DFT results

[r2SCAN meta-GGA] MgBeZn₂Te₄ (space group #156): a = 4.284 Å, c-axis lattice parameter = 14.27 Å
[r2SCAN meta-GGA] TaPd (space group #129), Lu at the Pd position (LuPd), 1/16 substitution: D(E) averaged from about 0.4 eV below to about 0.4 eV above EF = 0.664 states/eV per atom
[r2SCAN+SOC] YHf₅N₆ (space group #12), neutral N interstitial (Nᵢ), 36-site supercell, all Δμ = 0 relative to the elemental phases (remark: doubtful: it includes the strain energy of another functional's geometry): formation energy E_f = 2.1 eV
[r2SCAN+D3(BJ)-ATM] In2Ga4AsSb5 (space group P3m1), Se substituting for Sb (site 3 of 5), 1 in 15 (remark: doubtful): substitution energy = -0.6 eV
[r2SCAN meta-GGA] zinc aluminum selenide (ZnAl₂Se₄) (space group #121), (1 0 1) surface plane, 14.6 Å thick film: electron affinity χ = 3.8 eV
[DFT (PBEsol)] CaV₄O₁₀ (space group #6), Ti at the vanadium position (Ti_V) (site 2 of 4), 1/8 substitution (remark: doubtful: the cell isn't fully relaxed): substitution energy = -1.4 eV
[HSE12s] SrCa₃Ge₂ (1 1 0) surface (space group #26), 8.5 Å thick film: calculated band gap = 0.3 eV
[r2SCAN+rVV10] Cu₃Zn (space group #139), Ni at the Cu position (NiCu) (site 2 of 2), 1/24 substitution: D(E) averaged from about 0.4 eV below to about 0.4 eV above EF = 0.282 states/eV per atom
[HSEsol] SnTaNbO₆ (0 1 0) surface (space group #8), 5.8 Å thick film: valence band maximum below the vacuum level = 7.6 eV
[PET-OMat-S (machine-learned potential)] MoGeSi (space group #129) (remark: without LO-TO splitting): highest phonon wavenumber at q = 0 (without LO–TO splitting) = 457 1/cm
[HISS] Tl₂HgGeTe₄ (1 0 0) surface (space group #121), 8.3 Å thick film: electron affinity χ = 4.1 eV
[HSE06 hybrid DFT] ScAuOSe (space group #4), Cd at the Au position (CdAu) (6-fold site), 1/8 substitution: calculated gap between the highest occupied and lowest unoccupied levels = 0.000 eV
[EAM (force field)] Pt₄CuAl₃ (space group #69) (remark: doubtful: it relaxed to a cell whose proportions differ from the given one's by over 8%): volume = 15 Å³/atom
[DFT-LDA] Ag₆ZnGa₅ (space group #12): D(E) averaged from about 0.4 eV below to about 0.4 eV above EF = 0.323 states/eV per atom
[HSE06 hybrid DFT] La₅PtZn₄ (1 1 0) surface (space group #123), 10.5 Å thick film (remark: doubtful: it includes the strain energy of another functional's geometry): surface energy = 0.8 J m⁻²
[HISS+SOC] BaNi₂Si, slab cut parallel to the (100) plane, thickness t ≈ 10 Å: D(E) averaged from about 0.2 eV below to about 0.2 eV above EF = 0.368 states/eV per atom
[HSE06+D3(BJ)] VNbO4 (space group P-6m2): D(E) averaged from about 0.4 eV below to about 0.4 eV above EF = 0.093 states/eV per atom, spin polarization ratio near the Fermi energy = -14.59 %, maximum local spin moment = 1.015 μB
[BLYP] Fe₅PtPdNi₃ (0 1 0) surface (space group #38), 7.2 Å thick film (remark: doubtful: it includes the strain energy of another functional's geometry): surface energy = 1.7 J m⁻²
[vdW-DF-cx] W3CrCN3 (space group P3m1), neutral H interstitial, 32-atom cell, from the pure elements (remark: doubtful: it includes the strain energy of another functional's geometry): formation energy E_f = 1.0 eV
[r2SCAN meta-GGA] Sr₄In₂Ga, slab cut parallel to the (101̄1) plane, ≈14-Å-thick layer with the outermost Sr substituted by Ba, indices in the ordered crystal's lattice basis: work function φ = 2.5 eV
[HSE06 hybrid DFT] FrHPo (space group Amm2): calculated band gap = 0.0 eV
[DFT (PBEsol)] chromium mononitride (CrN) (space group #87): D(E) averaged from about 0.2 eV below to about 0.2 eV above EF = 0.827 states/eV per atom
[MS-PBEl] Pt₂In₃ (space group #164), Tl at the In position (TlIn) (11-fold site), 1/18 substitution (remark: doubtful: it includes the strain energy of another functional's geometry): substitution energy = 0.9 eV
[DFT (PBEsol)] CdGeTeO₆ (112̄0) surface (space group #149), 7.6 Å thick film: valence band maximum below the vacuum level = 7.2 eV